Calculated properties

## Au<sub>2</sub>Mg<sub>2</sub>Ba (I4/mmm)
LDA results
near-Fermi-level density of states (DOS, window half-width ≈ 0.2 eV): 0.463 states/eV per atom

## Ag<sub>3</sub>Sr (P6<sub>3</sub>/mmc)
r2SCAN+SOC results
remark: doubtful
near-Fermi-level density of states (DOS, window half-width ≈ 0.2 eV): 0.303 states/eV per atom

## Pb<sub>2</sub>Pd<sub>2</sub>LaCa (P-3m1)
r2SCAN results
near-Fermi-level density of states (DOS, window half-width ≈ 0.2 eV): 0.536 states/eV per atom

## FeRu<sub>2</sub>LaO<sub>6</sub> (R3), +2.4% biaxial strain in the (0001) plane
r2SCAN results
near-Fermi-level density of states (DOS, window half-width ≈ 0.2 eV): 0.425 states/eV per atom
DOS spin polarization near E<sub>F</sub>: -99.70 %
largest local magnetic moment (spin contribution): 3.910 Bohr magnetons
strain energy per atom: 9.912 meV per atom
average of the two in-plane principal stresses (tension taken as positive): 5.925 GPa

## Bi<sub>2</sub>CuZr<sub>6</sub> (P-62m)
rev-vdW-DF2 results
near-Fermi-level density of states (DOS, window half-width ≈ 0.2 eV): 0.863 states/eV per atom

## Bi<sub>3</sub>InAg<sub>2</sub> (Amm2), +1.5% biaxial strain in the (001) plane
HSE06 results
near-Fermi-level density of states (DOS, window half-width ≈ 0.2 eV): 0.325 states/eV per atom

## Zr<sub>6</sub>Hf<sub>2</sub>ON (Fm-3m)
PBEsol results
near-Fermi-level density of states (DOS, window half-width ≈ 0.2 eV): 0.765 states/eV per atom

## VHfS<sub>3</sub>Te (P3m1), +1.5% biaxial strain in the (0001) plane
LDA results
near-Fermi-level density of states (DOS, window half-width ≈ 0.2 eV): 0.465 states/eV per atom
DOS spin polarization near E<sub>F</sub>: 75.63 %
largest local magnetic moment (spin contribution): 1.150 Bohr magnetons